DFT results

compound, space group, system, theory, remark, electron work function [eV]
Pd₂AuGa₂ (100), "P4/mbm, tetragonal", film 7.1 angstroms in thickness, DFT-r2SCAN, -, 4.70
In₃Se₂ (100), "Fdd2, orthorhombic", film 9.1 angstroms in thickness, DFT-HSE06, -, 4.37
CaNbRh₂ (110), "P4/mmm, tetragonal", film 4.4 angstroms in thickness, DFT-PBEsol, -, 3.59
Mo₂Co₃Si₄ (010), "Imm2, orthorhombic", film 5.8 angstroms in thickness, DFT-PBEsol, -, 4.57
WCu4Al3, -, "(110) film, about 8 Å thick, with Ir for the outermost Al", DFT-PBEsol, -, 4.91
Ca₃MnGa₃Ge₂, -, "(101̄0)-oriented slab, thickness ≈ 12 Å, indices referred to the ordered cell, Mg substituted for the outermost Ca", DFT-HSE06, -, 4.02
Au2Cu3Al2, -, "(001) film, about 13 Å thick (on the ordered crystal's own axes), with In for the outermost Al", DFT-HSE06, doubtful, 4.15
Hf₂TaSe₆, "R3̄, rhombohedral", "atomically thin sheet, 1 ML", HSEsol, doubtful, 5.00
IrCo₂Cu₂Al₅ (010), "C2/m, monoclinic", film 8.0 angstroms in thickness, DFT-PBEsol, -, 4.71
Hf₄MoPd₃ (110), "P4/mmm, tetragonal", film 6.9 angstroms in thickness, DFT-PBEsol, -, 4.13
Ta₂NbGa₂ (100), "P4/mbm, tetragonal", film 13.7 angstroms in thickness, DFT-HSE06, -, 4.33
IrCu₃Al₆ (112̄0), "P3m1, trigonal", film 6.2 angstroms in thickness, DFT (LDA), -, 4.60
ZrTa5Nb4, P4/mmm, "(110) surface, 9.3 Å film", DFT-HSE06, -, 4.70
Ca₄Mg (110), "I4/m, tetragonal", film 6.8 angstroms in thickness, rev-vdW-DF2, -, 3.06
Ba₂PtSi (112̄0), "R3m, rhombohedral", film 8.6 angstroms in thickness, BEEF-vdW, -, 2.60
LaPdIn₂ (001), "Cmcm, orthorhombic", film 7.5 angstroms in thickness, DFT-r2SCAN, -, 3.84
SrAg2Zn2, P4/nmm, "(100) surface, 8.9 Å film", DFT-PBEsol, -, 3.53
TiMoAl₂ (010), "Imm2, orthorhombic", film 12.6 angstroms in thickness, HSE03, -, 4.27
MgRhZn, -, "(001)-oriented slab, roughly 14 angstroms thick, using the ordered phase's crystallographic axes", DFT-HSE06, -, 3.76
Pd₃Se (100), "Cmcm, orthorhombic", film 7.7 angstroms in thickness, TM, -, 4.25
Ta2PtPd4, C2/m, "(001) surface, 12.6 Å film", DFT-HSE06, -, 4.65
CaSc₂Zn₉ (100), "C2/m, monoclinic", film 8.5 angstroms in thickness, DFT-r2SCAN, -, 3.92
BaPt₂GeBi (100), "P2₁/m, monoclinic", film 9.5 angstroms in thickness, DFT-PBEsol, -, 3.64
Y₂Al (001), "Pnma, orthorhombic", film 14.1 angstroms in thickness, mBEEF, -, 3.45
Co₂Cu₅ (001), "C2/m, monoclinic", film 7.6 angstroms in thickness, vdW-DF-cx, -, 4.28
LaPdGeP (100), "P4/nmm, tetragonal", film 12.5 angstroms in thickness, HSE12s, -, 3.74
Mo2AsS2, P21/m, "(010) surface, 9.5 Å film", r2SCAN+rVV10, -, 4.63
Hf₄CN (110), "I4₁md, tetragonal", film 8.0 angstroms in thickness, vdW-DF2, -, 3.79
TiPt₂Al₄ (0001), "R3̄m, rhombohedral", film 13.8 angstroms in thickness, DFT-PBEsol, -, 4.36
Ti4RuPd, P4/mmm, "(101) surface, 5.8 Å film", DFT-r2SCAN, -, 3.37
RuTlOCl₄, -, "neutral Tl vacancy in a sheet, periodic cell with 28 atoms", rMS-RPBEl, -, 6.70
CoPtGe₄ (112̄0), "R3̄m, rhombohedral", film 8.1 angstroms in thickness, r2SCAN+rVV10, -, 4.96